Computed values

At the HSE level, lead formate [Imm2] shows a computed bandgap energy of 5.0 eV.

At the r²SCAN level, Ca1 In8 [Fmmm] shows a computed bandgap energy of 0.0 eV.

According to HSE, Li1 O9 Re1 V2 [P4/n] has a computed bandgap energy of 2.4 eV.

According to HSE, P2 S6 Ti1 [R3] has a computed bandgap energy of 2.1 eV.